* PbSiGe2 [P3m1], at 1.5 GPa: PBE density of states at the Fermi level 0.217 states/eV per atom, mean Fermi velocity 4.304 10⁵ m/s
* Ti₂ZrSr₃O₉ [P3̄m1]: rigid-ion Morse (force field) lowest optical phonon at the zone centre (negative if imaginary) 109.1 cm⁻¹